Simulation summary

We ran PBEsol on LaPtNiSi2 (I4mm) and found that its unit-cell parameter a is 4.170 Å, its c lattice constant is 9.796 Å, its calculated density is 8.749 g/cm^3, its avg. NN distance r_NN is 2.512 Å and its smallest interatomic separation is 2.326 Å.
We ran r2SCAN+rVV10 on a (110) slab of Heusler MnCo2Si (Fm-3m) (film thickness 5.9 Å) and found that its total magnetic moment per atom is 1.36 μB/atom.
When Bi substituting for Sb in alpha-Cs3Sb2Cl9 (P321) (1 in 4) is calculated with PBE (remark: doubtful: it includes the strain energy of another functional's geometry), the substitutional energy is -0.42 eV.
When a sheet of diphosphorus trisulfide (P2S3) (P-1) (2 monolayers) is calculated with PBE0@PBE, the theoretical electronic band gap is 3.62 eV.
When P substituting for Se (next to 1 Cd and 3 Zn) in CdZn3S2Se2 (P3m1) (25% P) is calculated with PBE, the unit-cell parameter a is 3.988 Å, the c lattice constant is 13.29 Å, the average distance from the dopant site to its 4 nearest neighbors is 2.454 Å and the change in average atomic volume is -1.867 %.
We ran LDA on Ge4 S1 Sn1 Te4 (Cm) and found that its electron effective mass m* is 0.16 m_e.
We ran PBE on neutral In_Sb in Al1 Bi1 In1 Sb1 (R3m) (28 atoms per supercell) and found that its average displacement of first-nearest-neighbor atoms away from the defect site is -0.014 Å and its maximum host-atom displacement is 0.121 Å.
We ran WC on a (001) slab of Ag1 Mg2 (I4/mmm) (film thickness 15.1 Å) (remark: doubtful: it includes the strain energy of another functional's geometry) and found that its surface energy is 0.75 J m-2.
We ran RPBE on a sheet of Hf1 S2 Te1 (P21/m) (2 monolayers) and found that its DOS near E_F (about ±0.2 eV) is 0.133 states/eV per atom.
When a neutral Se-on-Mo antisite in TaMoS2Se2 (P3m1) (24-atom cell, from the pure elements) is calculated with r2SCAN+rVV10 (remark: doubtful: it includes the strain energy of another functional's geometry), the E_form is 5.58 eV.
We ran PBEsol on neutral V_Rh in Co3 Fe4 Rh1 (P4/mmm) (32 atoms per supercell) and found that its average displacement of first-nearest-neighbor atoms away from the defect site is -0.156 Å and its maximum host-atom displacement is 0.156 Å.
We ran PET-OMAD-S (machine-learned potential) on a (010) slab of Ge2 N2 O1 (Cmc21) (film thickness 11.7 Å) and found that its surface energy is 1.57 J m-2.